| Formula | Symmetry | Case | Theory | Remark | Emission width at 0 K (electron capture at charge +1) [eV] |
|---|---|---|---|---|---|
| wurtzite AlN | P63mc | Ti on Al's site next to interstitial H, net spin 1 μB at charge +1 and 0 μB at charge 0, in a metastable form at charge +1 | DFT-HSE06 | one charge is never the lowest (negative U); such values missed their lab check | 0.76 |
| diamond cubic Si | Fd-3m | Ge on Si's site next to interstitial Si, net spin 1 μB at charge +1 and 0 μB at charge 0, in a metastable form at charge +1 | DFT-HSE06 | it has rearranged away from the named sites; one charge is never the lowest (negative U); such values missed their lab check | 0.13 |